Crystal  Symmetry  System  Functional  Mean density of states in a window of roughly ±0.4 eV centred on E_F [states/eV per atom]
Mo3TaW2  P4/mmm, no. 123  tin substitutional on tantalum, 1/4 substitution  DFT (LDA)  0.560
AuBe12  I4/mmm, no. 139  cadmium substitutional on gold, 1/4 substitution  r2SCAN+D3(BJ)  0.237